Simulation summary

ordered Mg₀.₄Zn₀.₆S in R3m, -3% biaxial strain parallel to (0001); DFT-PBEsol; electron effective mass: 0.20 m_0
SnGe5N8 in F-43m, +1.6% uniaxial strain along [001]; DFT-PBE; strain energy Es: 1.686 meV/atom; uniaxial stress (+ tensile, − compressive): 3.358 GPa